Calculated properties

Within r2SCAN+rVV10, a zero-bias junction of FE Hf0.5Zr0.5O2(001) (Pca2_1) with N-terminated TiN(111) on both sides (6 cation planes thick, ordered alloy, rock-salt TiN strained to fit the film, abrupt single-domain model, polarization counted from cubic fluorite, at the interface that the polarization points toward) (remark: not checked against measurements; an electrode reconstructed; the film reconstructed here) is found to have an interfacial Hf–Ti contact density (Hf in the film, Ti in the electrode) of 11.4 per nm², a shortest Hf(film)–Ti(electrode) distance of 3.21 Å and an average length of interfacial contacts between Hf atoms of the film and Ti atoms of the electrode of 3.53 Å.